HSE06 hybrid DFT predicts that tin substituting for zinc near the interface of amorphous Al$_2$O$_3$ on amorphous InGaZn$_4$O$_7$ (distance to interface 2 = 2.7 Å, in a-InGaZn$_4$O$_7$, O coordination number 4) (remark: one site in one model; a metastable level; the glass itself may hold the carrier; not converged with the cell's size; this method missed its lab check; includes rebonding) has a vertical level above valence band of amorphous InGaZn4O7 (charge +1 to 0) of 2.61 eV, a relaxation energy after the vertical transition (charge +1 to 0) of 1.09 eV, a vertical level above valence band of amorphous InGaZn4O7 (charge 0 to +1) of 0.48 eV, a relaxation energy after the vertical transition (charge 0 to +1) of 1.04 eV and a mass-weighted displacement ΔQ between the charge states (+1/0) of 4.8 amu^½ Å.